Simulation summary

* La6 Mo1 O12 (R-3), temperature: 300: DFT (r2SCAN) maximum directional lattice thermal conductivity at room temperature from the Boltzmann transport equation with r2SCAN 3.43 W m-1 K-1, minimum principal component of κph(300 K) from the BTE at the r²SCAN level 2.79 W m-1 K-1, max-to-min anisotropy ratio of the phonon thermal conductivity at room temperature from r²SCAN BTE calculations 1.23, κL (avg., isotopically pure, 300 K, r2SCAN-BTE) 3.00 W m-1 K-1, mean phonon Γ/ω (r2SCAN, 300 K) 3.3 %, r2SCAN coherence fraction κC/(κP + κC) at room temperature 14 %
* Zn2GaSbN4 (Pc), temperature: 300: DFT (r2SCAN) maximum directional lattice thermal conductivity at room temperature from the Boltzmann transport equation with r2SCAN 57.62 W m-1 K-1, κL (avg., isotopically pure, 300 K, r2SCAN-BTE) 56.69 W m-1 K-1, 4ph scattering rate Γ_4ph normalised by the total rate for heat-carrying modes at room temperature (BTE with r2SCAN force constants) 5 %, phonon mean-free-path at a normalised accumulated thermal conductivity of 0.5 at room temperature (Peierls–Boltzmann equation, r²SCAN) 427.2 nm
* OsPS (P21/c), temperature: 300: DFT (r2SCAN) maximum directional lattice thermal conductivity at room temperature from the Boltzmann transport equation with r2SCAN 44.88 W m-1 K-1, lowest directional κL at room temperature (r2SCAN) 39.25 W m-1 K-1, lattice thermal conductivity anisotropy κ_max/κ_min at room temperature (r2SCAN) 1.1, κL (avg., isotopically pure, 300 K, r2SCAN-BTE) 43.90 W m-1 K-1, mean phonon Γ/ω (r2SCAN, 300 K) 0.3 %, 4ph scattering rate Γ_4ph normalised by the total rate for heat-carrying modes at room temperature (BTE with r2SCAN force constants) 1 %
* Li2HfF6 (P-31m): DFT (r2SCAN) maximum directional lattice thermal conductivity at room temperature from the Boltzmann transport equation with r2SCAN 3.79 W m-1 K-1, phonon mean-free-path at a normalised accumulated thermal conductivity of 0.5 at room temperature (Peierls–Boltzmann equation, r²SCAN) 9.1 nm, κL (avg., isotopically pure, 300 K, r2SCAN-BTE) 3.32 W m-1 K-1, 4ph scattering rate Γ_4ph normalised by the total rate for heat-carrying modes at room temperature (BTE with r2SCAN force constants) 10 %
* perovskite LaRhO₃, temperature: 300: DFT (r2SCAN) maximum directional lattice thermal conductivity at room temperature from the Boltzmann transport equation with r2SCAN 6.38 W m-1 K-1, lowest directional κL at room temperature (r2SCAN) 5.84 W m-1 K-1, lattice thermal conductivity anisotropy κ_max/κ_min at room temperature (r2SCAN) 1.1, κL (avg., isotopically pure, 300 K, r2SCAN-BTE) 6.12 W m-1 K-1, mean phonon Γ/ω (r2SCAN, 300 K) 2.1 %, fractional contribution of intermode tunnelling to κph at room temperature from the phonon Boltzmann equation in r2SCAN 6 %
* Au3 Nb1 Te4 (P-43m), temperature: 300: DFT (r2SCAN) maximum directional lattice thermal conductivity at room temperature from the Boltzmann transport equation with r2SCAN 2.54 W m-1 K-1, κL (avg., isotopically pure, 300 K, r2SCAN-BTE) 2.54 W m-1 K-1, 4ph scattering rate Γ_4ph normalised by the total rate for heat-carrying modes at room temperature (BTE with r2SCAN force constants) 17 %, phonon mean-free-path at a normalised accumulated thermal conductivity of 0.5 at room temperature (Peierls–Boltzmann equation, r²SCAN) 152.5 nm, κ_lat along the a axis at room temperature from the phonon Boltzmann equation in r2SCAN 2.54 W m-1 K-1, phonon thermal conductivity along b at room temperature from r²SCAN Boltzmann transport calculations 2.54 W m-1 K-1
* Ba2YTaO6 (I4/m): DFT (r2SCAN) maximum directional lattice thermal conductivity at room temperature from the Boltzmann transport equation with r2SCAN 2.20 W m-1 K-1, phonon mean-free-path at a normalised accumulated thermal conductivity of 0.5 at room temperature (Peierls–Boltzmann equation, r²SCAN) 1.9 nm, κL (avg., isotopically pure, 300 K, r2SCAN-BTE) 2.10 W m-1 K-1, 4ph scattering rate Γ_4ph normalised by the total rate for heat-carrying modes at room temperature (BTE with r2SCAN force constants) 22 %
* Ba1 F4 Pd1 (I4/mcm), temperature: 300: DFT (r2SCAN) maximum directional lattice thermal conductivity at room temperature from the Boltzmann transport equation with r2SCAN 3.23 W m-1 K-1, lowest directional κL at room temperature (r2SCAN) 2.39 W m-1 K-1, lattice thermal conductivity anisotropy κ_max/κ_min at room temperature (r2SCAN) 1.4, κL (avg., isotopically pure, 300 K, r2SCAN-BTE) 2.68 W m-1 K-1, mean phonon Γ/ω (r2SCAN, 300 K) 4.3 %, fractional contribution of intermode tunnelling to κph at room temperature from the phonon Boltzmann equation in r2SCAN 9 %
* Ge1 Na1 O4 Sc1 (Pnma), temperature: 300: DFT (r2SCAN) maximum directional lattice thermal conductivity at room temperature from the Boltzmann transport equation with r2SCAN 6.04 W m-1 K-1, κL (avg., isotopically pure, 300 K, r2SCAN-BTE) 4.22 W m-1 K-1, 4ph scattering rate Γ_4ph normalised by the total rate for heat-carrying modes at room temperature (BTE with r2SCAN force constants) 8 %, phonon mean-free-path at a normalised accumulated thermal conductivity of 0.5 at room temperature (Peierls–Boltzmann equation, r²SCAN) 19.3 nm
* perovskite KTaO₃, temperature: 300: DFT (r2SCAN) maximum directional lattice thermal conductivity at room temperature from the Boltzmann transport equation with r2SCAN 9.66 W m-1 K-1, minimum principal component of κph(300 K) from the BTE at the r²SCAN level 9.66 W m-1 K-1, max-to-min anisotropy ratio of the phonon thermal conductivity at room temperature from r²SCAN BTE calculations 1.00, κL (avg., isotopically pure, 300 K, r2SCAN-BTE) 9.72 W m-1 K-1, mean phonon Γ/ω (r2SCAN, 300 K) 2.7 %, phonon mean-free-path at a normalised accumulated thermal conductivity of 0.5 at room temperature (Peierls–Boltzmann equation, r²SCAN) 5.6 nm
* Ca1 Na1 O4 V1 (Cmcm), temperature: 300: DFT (r2SCAN) maximum directional lattice thermal conductivity at room temperature from the Boltzmann transport equation with r2SCAN 3.59 W m-1 K-1, κL (avg., isotopically pure, 300 K, r2SCAN-BTE) 2.86 W m-1 K-1, 4ph scattering rate Γ_4ph normalised by the total rate for heat-carrying modes at room temperature (BTE with r2SCAN force constants) 21 %, phonon mean-free-path at a normalised accumulated thermal conductivity of 0.5 at room temperature (Peierls–Boltzmann equation, r²SCAN) 6.1 nm, κ_lat along the a axis at room temperature from the phonon Boltzmann equation in r2SCAN 2.61 W m-1 K-1, phonon thermal conductivity along b at room temperature from r²SCAN Boltzmann transport calculations 2.35 W m-1 K-1
* Ga2O3 (Pbcn): DFT (r2SCAN) maximum directional lattice thermal conductivity at room temperature from the Boltzmann transport equation with r2SCAN 10.11 W m-1 K-1, phonon mean-free-path at a normalised accumulated thermal conductivity of 0.5 at room temperature (Peierls–Boltzmann equation, r²SCAN) 36.8 nm, κL (avg., isotopically pure, 300 K, r2SCAN-BTE) 9.57 W m-1 K-1, 4ph scattering rate Γ_4ph normalised by the total rate for heat-carrying modes at room temperature (BTE with r2SCAN force constants) 4 %
* CeHgN2 (R-3m), temperature: 300: DFT (r2SCAN) maximum directional lattice thermal conductivity at room temperature from the Boltzmann transport equation with r2SCAN 28.53 W m-1 K-1, minimum principal component of κph(300 K) from the BTE at the r²SCAN level 15.04 W m-1 K-1, max-to-min anisotropy ratio of the phonon thermal conductivity at room temperature from r²SCAN BTE calculations 1.90, κL (avg., isotopically pure, 300 K, r2SCAN-BTE) 19.77 W m-1 K-1, mean relative phonon linewidth at room temperature (BTE, r2SCAN) 2.1 %, fractional contribution of intermode tunnelling to κph at room temperature from the phonon Boltzmann equation in r2SCAN 1 %
* O4 Rh2 Zn1 (Fd-3m), temperature: 300: DFT (r2SCAN) maximum directional lattice thermal conductivity at room temperature from the Boltzmann transport equation with r2SCAN 52.31 W m-1 K-1, κL (avg., isotopically pure, 300 K, r2SCAN-BTE) 54.62 W m-1 K-1, 4ph scattering rate Γ_4ph normalised by the total rate for heat-carrying modes at room temperature (BTE with r2SCAN force constants) 6 %, phonon mean-free-path at a normalised accumulated thermal conductivity of 0.5 at room temperature (Peierls–Boltzmann equation, r²SCAN) 183.6 nm
* wurtzite CdSe (P63mc), temperature: 300, grain: 50: r²SCAN+rVV10 maximum directional lattice thermal conductivity at room temperature from the Boltzmann transport equation with r2SCAN 5.48 W m-1 K-1, κL (avg., isotopically pure, 300 K, r2SCAN-BTE) 5.27 W m-1 K-1, 4ph scattering rate Γ_4ph normalised by the total rate for heat-carrying modes at room temperature (BTE with r2SCAN force constants) 45 %, phonon mean-free-path at a normalised accumulated thermal conductivity of 0.5 at room temperature (Peierls–Boltzmann equation, r²SCAN) 70.0 nm, lattice thermal conductivity relative to bulk for a grain size of 50 nm at room temperature (dispersion-corrected r2SCAN) 46 %